Computed values

AM05 run on Cu3In in Fm-3m finished: density of states within about 0.2 eV of the Fermi energy = 0.263 states/eV per atom, average v_F = 12.51 10⁵ m/s
SCAN+rVV10 run on cubic SeSn in Pm3̄m finished: formation energy per atom = -0.08 eV per atom [experimental value: SeSn (Pnma): formation enthalpy = -94.1 kJ/mol, or -0.488 eV/atom (298 K)]
DFT-LDA run on monoclinic CoNi₂PdSi₄ in Pm, +3% (001) biaxial strain finished: calculated bandgap energy = 0.00 eV
WC run on monoclinic As₂GaIn₃Sb₂ in Pm (remark: doubtful: it includes the strain energy of another functional's geometry) finished: formation energy per atom = -0.11 eV per atom
N12 run on Cu2CdPbTe4 in I-42m finished: density of states within about 0.2 eV of the Fermi energy = 0.229 states/eV per atom
evGW@r²SCAN run on spinel Al₂CdO₄ in Fd3̄m, at a pressure of 4 GPa finished: calculated bandgap energy = 5.82 eV
r2SCAN meta-GGA run on CsRuO3 in R-3m finished: cell volume per atom = 17.1 Å^3/atom
PET-MAD-S 1.6+D3(BJ) (machine-learned potential) run on tetragonal BaHSe₂Y in P4/mmm, in the BaYSe₂F lattice finished: c44 = 18.41 GPa, Poisson's ratio (Voigt–Reuss–Hill average) = 0.230, aggregate compressional wave velocity V_P = 4.242 km/s, S-wave velocity of the polycrystalline material = 2.510 km/s, Debye characteristic temperature from elastic data = 276.0 K
HSE06 hybrid DFT run on anti-Ruddlesden-Popper OSb₂Sr₄ in I4/mmm finished: calculated bandgap energy = 1.51 eV
DFT (PBEsol) run on zircon-type BiO₄V, under uniaxial strain of +1.5% in the [001] direction finished: strain energy per atom = 2.056 meV atom⁻¹, longitudinal stress in uniaxial tension (+) or compression (−) = 3.113 GPa
r2SCAN meta-GGA run on orthorhombic Ge₂PbSi₅ in Pmm2 finished: formation energy per atom = 0.16 eV per atom
r2SCAN meta-GGA run on trigonal F₆InVZn in P312, AFM, alternating (101̄1) planes finished: cell volume per atom = 16.1 Å^3/atom
DFT-LDA run on hexagonal F₆HgMo in P6₃/mmc (remark: doubtful: it includes the strain energy of another functional's geometry) finished: relative energy vs. the R3̄ polymorph = 1.76 meV atom⁻¹
DFT (PBEsol) run on monoclinic O₃Y₂, +1.5% (010) biaxial strain finished: average electron effective mass = 1.03 m_0
r2SCAN meta-GGA run on Ag2CuIn in P3m1, at 16 GPa finished: relative volume variation = -11.78 %
DFT (PBEsol) run on trigonal CdHg₅S₅Se in P3m1 finished: c44 = 13.07 GPa, Poisson's ratio (Voigt–Reuss–Hill average) = 0.378, aggregate compressional wave velocity V_P = 3.305 km/s, S-wave velocity of the polycrystalline material = 1.463 km/s, Debye characteristic temperature from elastic data = 165.9 K